At the r²SCAN level, Cu substituting for Al at the Σ3 (112)[1-10] symmetric tilt grain boundary in NiAl with the CsCl structure (replacing the least crowded aluminum atom, one solute atom for every 0.80 nm²) (remark: not checked against measurements) shows an E_seg vs. substitutional solute in bulk NiAl (E_seg < 0: segregation favored) of 0.10 eV.